DFT results

PBEsol ΔSCF on r²SCAN+rVV10 geometries gives a Y atom (in C10H10O3Y; bonded to 8 C, and to 2 O of the surface) of the adsorbed product of the step O-Y(C5H5)2* + O3 → O-Y(C5H5)(C5H5O3)* (earlier: YCp3 binds at O-H and loses Cp as CpH) on hydroxylated α-cristobalite SiO$_2$(101) (single silanols, 4.9 OH/nm²) (coverage 0.61 per nm²) (remark: its lab check passed, but had no case like this; its calibration, in a metal, may not carry over; the product may have lower forms; less sure for a transition metal in a compound) an Y 3d5/2 binding energy (referenced to the vacuum level of the adsorbate-free surface, calibrated to one measured line) of 162.33 eV.